formula; space group; method; calculated smallest direct band-gap energy E_g,dir [eV]; calculated band gap with SOC [eV]
rhombohedral Ca4RuO6; R-3c; hybrid DFT (HSE06); 1.94; 1.86